MgZr3N2Cl6 [P3m1] by vdW-DF-cx → net spin moment 0.00 μB/atom